Computed values

Calculations on a (100)-oriented Fe₂ScSi₂ surface (Pbcm, #57) (outermost layer Si, subsurface Fe) with r2SCAN yield a sphere-integrated magnetisation of the outermost iron atoms of 2.50 Bohr magnetons.